Computed values

- Sn₂Te₃ (R3̄m, No. 166): DFT (r2SCAN) ρ 6.28 g/cm^3, energy relative to the most stable decomposition products 2 meV atom⁻¹, cohesive energy 2.88 eV atom⁻¹, density of states at the Fermi level 0.53 per eV per atom
- CaMg₂Ga₂Sn₂ (Immm, No. 71): DFT (r2SCAN) ρ 4.64 g/cm^3, energy relative to the most stable decomposition products 36 meV atom⁻¹, cohesive energy 2.88 eV atom⁻¹, density of states at the Fermi level 0.25 per eV per atom
- MgCu2-type LuAl₂: DFT (r2SCAN) ρ 6.65 g/cm^3, energy relative to the most stable decomposition products -87 meV atom⁻¹, cohesive energy 4.38 eV atom⁻¹, density of states at the Fermi level 0.56 per eV per atom [lab value: density = 6.552 g/cm³ (X-ray density)]
- RuSbO₄ (I4₁md, No. 109): DFT (r2SCAN) ρ 7.04 g/cm^3, energy relative to the most stable decomposition products -8 meV atom⁻¹, cohesive energy 4.72 eV atom⁻¹
- BaSb₂O₆ (P3̄1m, No. 162): DFT (r2SCAN) ρ 5.56 g/cm^3, energy relative to the most stable decomposition products -155 meV atom⁻¹, cohesive energy 4.76 eV atom⁻¹
- V₃Zn (Pm3̄n, No. 223): DFT-PBEsol ρ 6.97 g/cm^3, energy relative to the most stable decomposition products 50 meV atom⁻¹, density of states at the Fermi level 1.87 per eV per atom
- Mn2GeS4 (Pnma): DFT (r2SCAN) ρ 3.64 g/cm^3, energy relative to the most stable decomposition products -3 meV atom⁻¹, cohesive energy 3.97 eV atom⁻¹ [lab value: density = 3.59 g/cm³ (orthorhombic, calculated from X-ray cell)]
- Ag₂InGaTe₄ (I4̄, No. 82): r2SCAN+rVV10 ρ 5.95 g/cm^3, energy relative to the most stable decomposition products 2 meV atom⁻¹, cohesive energy 3.07 eV atom⁻¹
- LaCoGeN (P4/nmm): DFT (r2SCAN) ρ 7.45 g/cm^3, energy relative to the most stable decomposition products -45 meV atom⁻¹, cohesive energy 5.19 eV atom⁻¹, density of states at the Fermi level 0.42 per eV per atom
- Sr₂Ir₂Sn (C2/c, No. 15): r2SCAN+rVV10 ρ 9.23 g/cm^3, energy relative to the most stable decomposition products -21 meV atom⁻¹, cohesive energy 5.04 eV atom⁻¹, density of states at the Fermi level 0.19 per eV per atom
- γ-Cu₅Zn₈: DFT (r2SCAN) ρ 8.36 g/cm^3, energy relative to the most stable decomposition products -14 meV atom⁻¹, cohesive energy 2.52 eV atom⁻¹, density of states at the Fermi level 0.15 per eV per atom
- Mg₂GaSbN₄ (Pmn2₁, No. 31): r2SCAN+rVV10 ρ 4.82 g/cm^3, energy relative to the most stable decomposition products 22 meV atom⁻¹, cohesive energy 4.19 eV atom⁻¹